* LiAg in Pmmn: DFT-r2SCAN net moment 0.00 μB per atom
* K2CuCrF6 in Fm-3m: r²SCAN+rVV10 net moment 0.00 μB per atom
* LiIn2F7 in Aem2: DFT-r2SCAN net moment 0.00 μB per atom
* B3 calcium monotelluride: DFT-PBE net moment 0.00 μB per atom
* CuCdBS3 in P2_1: HSEsol net moment 0.00 μB per atom
* Mo3O8 in Cmmm: r²SCAN+U (remark: the magnetic order is undecided) net moment 0.08 μB per atom
* cubic KSF in Fm-3m: DFT-HSE06 net moment 0.00 μB per atom
* Ni3AsO6 in P2/m: r²SCAN+U net moment 0.10 μB per atom
* KCu3Te2 in C2/m: DFT-r2SCAN net moment 0.00 μB per atom
* Sc2SI2 in R-3m: r²SCAN+rVV10 net moment 0.00 μB per atom
* B8 baria: r²SCANh net moment 0.00 μB per atom
* φ-AgIn2 in I4/mcm: DFT-r2SCAN net moment 0.00 μB per atom
* CsAgCdO2 in P2/c: r²SCAN+rVV10 net moment 0.00 μB per atom
* CuSbF7 in Imma: DFT-PBE net moment 0.00 μB per atom
* Th2Ru5B4 in Fmmm: DFT-r2SCAN net moment 0.00 μB per atom
* Ba3BiGaO3 in P6_3/m: DFT-r2SCAN net moment 0.00 μB per atom
* Zr3Os in I222: DFT-r2SCAN net moment 0.00 μB per atom
* Hg2SnSe4 in P-42m: r²SCAN+rVV10 net moment 0.00 μB per atom
* praseodymium orthotantalate in C2/c: DFT-PBE (remark: 4f moments left out) net moment 0.00 μB per atom
* Sr2RhOsO6 in I4/m: DFT-r2SCAN net moment 0.30 μB per atom
* Al(CN2)(NH2) in Ima2: DFT-PBE net moment 0.00 μB per atom
* Zr7Zn2Te2 in C2/m: DFT-r2SCAN net moment 0.00 μB per atom
* hexagonal dirubidium hexafluoromanganate: r²SCAN+U+rVV10 (remark: the magnetic order is undecided) net moment 0.33 μB per atom
* CsH4BO4 in I-4: DFT-PBE net moment 0.00 μB per atom
* ScCo4Cu in F-43m: DFT-r2SCAN net moment 0.99 μB per atom
* Rb2HgSe in Fm-3m: r²SCAN+rVV10 net moment 0.00 μB per atom
* Hg2AsBr in Pmma: HSE06+D3 net moment 0.00 μB per atom
* ordered Ga0.5Al1.5Te3 in P1: DFT-r2SCAN net moment 0.00 μB per atom
* KMoCl4 in R3: DFT-r2SCAN net moment 0.00 μB per atom
* silicon diphosphide in I-42m: r²SCAN+rVV10 net moment 0.00 μB per atom
* cubic perovskite CsHgF3: HSEsol net moment 0.00 μB per atom
* Zn2(NH2)P in C2: DFT-r2SCAN net moment 0.00 μB per atom